First-principles data

monoclinic WMo₃S₅Se₃ [Pm], strained +2.25% in shear between [010] and [001] / PBE+D3(BJ) / nearest-neighbor distance averaged over all atoms 2.430 Å / shortest bond length from Mo to its first coordination sphere 2.396 Å / maximum first-shell bond length around molybdenum 2.531 Å
tetragonal Sr₂TiTaO₆ [P4/mmm], (001)-plane biaxial strain: +1.5%, cell clamped out of plane / DFT-PBEsol / nearest-neighbor distance averaged over all atoms 2.142 Å / shortest bond length from O to its first coordination sphere 1.984 Å / maximum first-shell bond length around oxygen 2.013 Å
monoclinic InBNBi [Cm], at the lattice parameters of InBNSb / PBE+D3(BJ) / nearest-neighbor distance averaged over all atoms 1.803 Å / average distance from the Bi site to its 2 nearest neighbors 2.402 Å
orthorhombic CdZn₃S₂Te₂ [Cmm2], [001] axis strained by +1.5%, remaining dimensions unchanged / DFT-r2SCAN / nearest-neighbor distance averaged over all atoms 2.482 Å / shortest bond length from S to its first coordination sphere 2.395 Å / maximum first-shell bond length around sulfur 2.582 Å
trigonal CdZn₃S₄ [P3m1], [0001] axis strained by +2.4%, remaining dimensions unchanged / DFT-PBE / nearest-neighbor distance averaged over all atoms 2.407 Å / shortest bond length from Cd to its first coordination sphere 2.521 Å / maximum first-shell bond length around cadmium 2.591 Å
trigonal Fe₃Co₂Pt [P3̄m1], strained +3.38% in shear between [112̄0] and [0001] / DFT-PBEsol / nearest-neighbor distance averaged over all atoms 2.419 Å / shortest bond length from Co to its first coordination sphere 2.383 Å / maximum first-shell bond length around cobalt 3.072 Å
cubic Tl₂SeBr₆ [Fm3̄m], at the lattice parameters of K₂SeBr₆ / DFT-r2SCAN / nearest-neighbor distance averaged over all atoms 2.832 Å / average distance from the Tl site to its 12 nearest neighbors 3.709 Å
rhombohedral HgPbSSe [R3m] / DFT-PBE (remark: doubtful) / nearest-neighbor distance averaged over all atoms 2.872 Å
monoclinic CoRuNi₂Ge₄ [Pm], [010] axis strained by +2.4%, remaining dimensions unchanged / DFT-PBEsol / nearest-neighbor distance averaged over all atoms 2.369 Å / shortest bond length from Co to its first coordination sphere 2.375 Å / maximum first-shell bond length around cobalt 2.561 Å
cubic La₄ZnAs₄O [P4̄3m], (001)-plane biaxial strain: +3%, cell clamped out of plane / DFT-PBEsol / nearest-neighbor distance averaged over all atoms 2.451 Å / shortest bond length from La to its first coordination sphere 2.407 Å / maximum first-shell bond length around lanthanum 2.407 Å
tetragonal Sc₂InGaN₄ [I4/mmm], (001)-plane biaxial strain: +3%, cell clamped out of plane / DFT-PBE / nearest-neighbor distance averaged over all atoms 2.215 Å / shortest bond length from N to its first coordination sphere 2.124 Å / maximum first-shell bond length around nitrogen 2.387 Å
orthorhombic B₃N₂P [Imm2], strained +4.5% in shear between [001] and [100] / DFT-PBE / nearest-neighbor distance averaged over all atoms 1.643 Å / shortest bond length from B to its first coordination sphere 1.597 Å / maximum first-shell bond length around boron 1.720 Å
monoclinic Pt₂Co₂SiSn₃ [Pm], at the lattice parameters of Pt₂Co₂SiGe₃ / DFT-PBEsol / nearest-neighbor distance averaged over all atoms 2.341 Å / average distance from the Sn site to its first coordination shell 2.559 Å
RhCo11 [Pmm2], +4.5% biaxial strain in the (100) plane, other dimensions held / DFT-PBEsol / nearest-neighbor distance averaged over all atoms 2.495 Å / shortest bond length from Rh to its first coordination sphere 2.495 Å / maximum first-shell bond length around rhodium 2.613 Å
ZrTiP₂Cl₂, ultrathin sheet, in-plane εxx = εyy = +0.5% / DFT-PBE / nearest-neighbor distance averaged over all atoms 2.522 Å / vertical distance between the top and bottom atoms 5.400 Å / shortest bond length from Ti to its first coordination sphere 2.481 Å / maximum first-shell bond length around titanium 2.541 Å
hexagonal LuNi₅ [P6/mmm], (112̄0)-plane biaxial strain: +2.4%, cell clamped out of plane / DFT-PBEsol / nearest-neighbor distance averaged over all atoms 2.467 Å / shortest bond length from Ni to its first coordination sphere 2.380 Å / maximum first-shell bond length around nickel 2.446 Å
Sr3Fe2O5 [Immm], +1% biaxial strain in the (001) plane, other dimensions held / DFT-PBEsol / nearest-neighbor distance averaged over all atoms 2.095 Å / shortest bond length from Fe to its first coordination sphere 1.889 Å / maximum first-shell bond length around iron 1.912 Å
Zn4Ta2O9 [P-3c1], -1.5% biaxial strain in the (0001) plane, other dimensions held / DFT-r2SCAN / nearest-neighbor distance averaged over all atoms 1.939 Å / shortest bond length from O to its first coordination sphere 1.889 Å / maximum first-shell bond length around oxygen 2.270 Å
Ba3Cd2As4 [C2/m], on the lattice of Ba3Zn2As4 / DFT-PBE / nearest-neighbor distance averaged over all atoms 2.869 Å / average distance from the Cd site to its 4 nearest neighbors 2.766 Å
orthorhombic GaAl₄P₅ [Imm2], [010] axis strained by +1%, remaining dimensions unchanged / DFT-r2SCAN / nearest-neighbor distance averaged over all atoms 2.374 Å / shortest bond length from Ga to its first coordination sphere 2.374 Å / maximum first-shell bond length around gallium 2.380 Å
cubic OsS₂ [Pa3̄], at the lattice parameters of FeS₂ / DFT-PBE / nearest-neighbor distance averaged over all atoms 2.175 Å / average distance from the Os site to its 6 nearest neighbors 2.260 Å
Ba2PbZr3O9 [P4/mmm], on the lattice of Ba2PbTi3O9 / DFT-PBEsol / nearest-neighbor distance averaged over all atoms 2.137 Å / average distance from the Zr site to its 6 nearest neighbors 1.977 Å
tetragonal HfSnSi₂O₈ [I4̄m2], strained +3% in shear between [100] and [001] / DFT-PBE / nearest-neighbor distance averaged over all atoms 1.718 Å / shortest bond length from Sn to its first coordination sphere 2.115 Å / maximum first-shell bond length around tin 2.361 Å
monoclinic Au₅Ag [P2/m], (001)-plane biaxial strain: +2.4%, cell clamped out of plane / DFT-PBE / nearest-neighbor distance averaged over all atoms 2.930 Å / shortest bond length from Ag to its first coordination sphere 2.926 Å / maximum first-shell bond length around silver 3.030 Å